a-InGaZnO4 obtained at a quenching rate of 270 K ps⁻¹, In atom (bonded to 6 O; 3.94 Å from the defect) at an O vacancy (charge +2; the missing O was bonded to 1 In, 1 Ga and 1 Zn; nearest metals Zn at 2.0 Å, In at 2.3 Å, Ga at 2.5 Å, Zn at 3.1 Å and In at 3.3 Å); HSE06 on r2SCAN geometries (remark: such values missed their lab check, which had only other elements; a learned potential made the glass); nuclear quadrupole interaction constant C_Q(¹¹⁵In): 159 MHz
amorphous In-Ga-Zn oxide (In:Ga:Zn = 2:1:2), Zn atom (bonded to 4 O; 3.82 Å from the defect) at an O vacancy (charge +2; the missing O was bonded to 1 In and 3 Zn; nearest metals Zn at 1.8 Å, Zn at 2.7 Å, In at 3.1 Å, Zn at 3.5 Å and Ga at 3.6 Å); r²SCAN (remark: not checked against measurements; a learned potential made the glass; includes a lasting rearrangement of the glass; without the cell's charged background, about 0.2 eV higher per unit of positive charge; with the core hole its sign may differ); initial-state chemical shift of the Zn 1s binding energy from its mean in the defect-free film: -0.28 eV; change in the atom's initial-state Zn 1s binding energy on introducing the defect: -0.77 eV
initially bare rutile TiO2(110), after replacing 1.7 O per nm² by 2 Br each, reaction O(surface) + Br2(g) → 2 Br(surface) + 1/2 O2(g), 1.15 nm² cell; RPBE//r2SCAN+rVV10 (remark: not checked against measurements; a rebuilt layer, which a real surface needn't reach; sensitive to the slab's thickness); mean ΔE_rxn from zero up to this coverage: 1.03 eV
one potassium atom on a free-standing graphene sheet with a double-vacancy defect, where it lands, in a periodic sheet of 70 atoms; r2SCAN+rVV10; vacuum level on the atom's side minus Fermi level: 3.34 eV
Ti adatom on freestanding h-BN monolayer with a B vacancy, biaxially stretched by 6%, where it lands; r2SCAN+rVV10; QB(Ti): 1.66 e; Hirshfeld atomic spin moment, Ti: 0.95 Bohr magnetons; M_tot: 1 Bohr magnetons; d_min(Ti–N): 1.89 Å
tetragonal BaMg2Pb2 (space group P4/nmm, no. 129), r2SCAN structure; LAK + Boltzmann transport with a constant mean free path (remark: not checked against measurements); three-axis average of the transverse orbital MR at a field-mean free path product of 100 T nm: 2.8 %; three-axis average of the transverse orbital MR at a field-mean free path product of 1000 T nm: 130 %; longitudinal orbital MR (three-axis average, field × mean free path = 100 T nm): 1.1 %; longitudinal orbital MR (three-axis average, field × mean free path = 1000 T nm): 18 %
cubic C (space group Fd-3m, no. 227), interstitial molybdenum atom (Mo_i), neutral; PBEsol (partly with r2SCAN force constants) + T-matrix and Boltzmann transport (remark: the same calculation in r2SCAN missed its lab check; rough, as it's largely extrapolated to long waves; from a small supercell, whose images affect the defect strongly); kL (300 K, defect conc. 1e21 cm⁻³): 110 W/m·K
neutral complex [Ca(SO4)(H2O)5] in water, pentagonal bipyramidal, singlet, ligand bound by 2 sulfuryl O; ligand, in any protonation state: sulfate; ωB97M-V/SMD//B3LYP-D4 with 12 explicit outer waters; total IAO charge on the outer water molecules: 0.17 e
non-crystalline In-Zn oxide of metal composition In:Zn = 1:1, O atom (bonded to 1 In and 2 Zn; 2.88 Å from the defect) at interstitial H (charge +1; as a hydroxyl; nearest metals Zn at 2.5 Å, Zn at 2.5 Å, In at 2.8 Å, In at 2.9 Å and In at 3.1 Å); LAK on r2SCAN geometries (remark: such values missed their lab check; a learned potential made the glass); NQCC C_Q for ¹⁷O: 4.07 MHz
(2×2) phase of fcc-site O on Ir(111) at 1/4 ML coverage, C atom (in C10H10Co2O4; bonded to H, C and Co, and to Ir of the surface) of reacted dicobalt hexacarbonyl tert-butylacetylene (split into C10H10Co2O4 (on Ir), CO (on Ir and O) and CO2 (with O from the slab, with no bond to the surface)), coverage 0.98 per nm²; RPBE ΔSCF on r2SCAN+rVV10 geometries (remark: not checked against measurements; other products may be lower); core-level C 1s binding-energy shift (relative to C bonded to H, C and 2 Co in gaseous CCTBA, after adding the adsorbate-free surface's work function): -1.49 eV
a-InGaZnO (In:Ga:Zn = 1:3:6), In atom (neighbours O at 2.08, 2.14, 2.16, 2.18 and 2.19 Å; nearest metal Zn at 2.93 Å; 3.89 Å from the defect) at an O vacancy holding one H (charge 0; as H on metal; the missing O was bonded to 1 In and 2 Zn; nearest metals Zn at 1.8 Å, In at 2.2 Å, Zn at 2.5 Å, Zn at 2.8 Å and Zn at 3.0 Å); r²SCAN (remark: not checked against measurements; a learned potential made the glass; it may ionize in a larger cell; this method's Ga and In couplings were 30 to 70% too small in two measured radicals; the isotropic part lacks core polarization; this form is never the stable one in HSE06); Fermi contact term for ¹¹⁵In: 132 MHz; A_min(¹¹⁵In) (hyperfine principal value of smallest magnitude): 125 MHz; principal ¹¹⁵In hyperfine coupling constant of intermediate magnitude: 127 MHz; principal hyperfine parameter Aii of ¹¹⁵In (largest in magnitude): 145 MHz
amorphous sp²-bonded BN, one N2 molecule; r2SCAN+rVV10 (remark: not checked against measurements; the glass is a bond-switching model; for the intact gas, which may also react with the glass); E(host + gas) − E(host) − E(free gas) at the most stable site (median of 5 cells): -0.30 eV; zero-point-corrected solution energy at the lowest-energy site (gas-phase reference, negative when bound, median over 5 cells): -0.27 eV
gaseous Co(OAc)2, name: bis(acetato)cobalt; r2SCAN-D4//ωB97X-D3(BJ) (remark: not checked against measurements); ionization energy without geometry relaxation: 8.83 eV; adiabatic ionization energy: 7.96 eV; electron affinity at the fixed neutral geometry: 0.46 eV; adiabatic electron affinity (rearranged anion): 1.14 eV; VDE of the anion after isomerisation: 2.40 eV
an O vacancy near the interface of SiO2 on Si3N4, 0.2 Å into the amorphous Si3N4 from interface 1; HSE06 (remark: one site in one model; one charge is only metastable; the glass itself may hold the carrier; the defect moves or rebonds away from this site; this method missed its lab check); E(+2/0) − EV, with EV of amorphous Si3N4: -0.19 eV; E(+1/0) − EV, with EV of amorphous Si3N4: -0.81 eV
AlH2(N(CH3)2)* on mixed Al/Ir-terminated IrAl(110); optB88-vdW//rev-vdW-DF2 (remark: the same calculation in rev-vdW-DF2 missed its lab check; a bond is so stretched that an adsorbate may be little more than its pieces); adsorption energy E_ads (negative = bound): -3.47 eV; ΔE_form (ref. Al(s), CH4(g), NH3(g), H2(g)): -1.32 eV
clean (10-10)-oriented AlN surface, reaction NH3(g) → NH2* + H* (dissociative adsorption; NH2 goes to the Al atom and H to the N atom) at two top atoms that surface each other across a trough (bare Al and bare N), 1.23 nm² cell; r2SCAN+rVV10 (remark: this method missed its lab check on barriers); barrier height referenced to the adsorbed state: 0.14 eV; TS energy vs. separated reactants: -1.81 eV; reverse barrier: 0.28 eV
H2Se adsorbed on the clean Rh(111) surface, coverage 1.01 per nm², intact; rev-vdW-DF2 (remark: the same calculation in r2SCAN+rVV10 missed its lab check; at best metastable, as a reacted form is lower in r2SCAN+rVV10); adsorption energy (negative if bound): -1.13 eV
gaseous GeBr⁻, triplet, anion of: bromogermylidyne radical; B2GP-PLYP-D3(BJ)//ωB97X-D3(BJ) (remark: the singlet is spin-contaminated, so the true gap is probably about twice this); ΔE_elec(singlet − triplet): 0.25 eV
half-Heusler MgAuSn (space group F-43m, no. 216); HSE06 (remark: not checked against measurements); AFS (sum of spin-up and spin-down): 25.6 Å⁻²; average carrier speed at the Fermi level: 12.4 ×10⁵ m/s; N(EF): 0.302 states/(eV atom)
a-InGaZnO (In:Ga:Zn = 2:1:1), O atom (bonded to 3 In and 1 Zn; 2.98 Å from the defect) at interstitial H (charge -1; as H on metal; nearest metals In at 1.8 Å, Zn at 2.0 Å, In at 2.8 Å, In at 2.9 Å and Ga at 2.9 Å); r²SCAN (remark: not checked against measurements; a learned potential made the glass; usually not the lowest form at this charge; without the cell's charged background, about 0.2 eV higher per unit of positive charge; with the core hole its sign may differ); initial-state chemical shift of the O 1s binding energy from its mean in the defect-free film: 0.43 eV; change in the atom's initial-state O 1s binding energy on introducing the defect: -0.08 eV
F + Ne system (two neutral atoms in free space), lowest electronic state found, relative to the separate atoms; scalar-relativistic Hartree-Fock (remark: not checked against measurements); interaction potential at an internuclear distance of 1.3 Å: 6.875 eV; interaction potential at an internuclear distance of 1.4 Å: 4.427 eV; interaction potential at an internuclear distance of 1.5 Å: 2.848 eV; interaction potential at an internuclear distance of 1.6 Å: 1.829 eV; interaction potential at an internuclear distance of 1.8 Å: 0.748 eV; interaction potential at an internuclear distance of 2 Å: 0.303 eV
H_i in a-In-Ga-Zn-O (In:Ga:Zn = 5:1:6), 162-atom sample no. 1; HSE06 (relaxed in HSE06) (remark: a learned potential made the glass; not checked against measurements; the RPA puts such levels lower in energy; the trap may ionise in a larger cell); EC − ε(+1/-1) with each charge state at its lowest-energy site: -0.81 eV
single nitrogen adatom on a bare GaN(10-10) surface; PBEsol (remark: the same calculation in r2SCAN+rVV10 missed its lab check on barriers; the adatom is metastable, as it's lower once it enters or rearranges the surface); lowest hopping diffusion barrier: 2.271 eV
β-Si3N4(0001) with 6.0 F and 6.0 NH per nm², after replacing 2.7 N per nm² by 3 F each, reaction N(surface) + 3/2 F2(g) → 3 F(surface) + 1/2 N2(g), 1.50 nm² cell; RPBE//r2SCAN+rVV10 (remark: not checked against measurements; a rebuilt layer, which a real surface needn't reach; this coverage is unstable against its neighbours, or a lower structure was missed); mean ΔE_rxn from zero up to this coverage: -9.06 eV